First-principles data

Compound  Symmetry  Case  Method  Binding energy below the valence band edge [eV]
MgO6Sb2  P4_2/mnm  Sb(3d5/2) photoemission peak  HSE06  525.29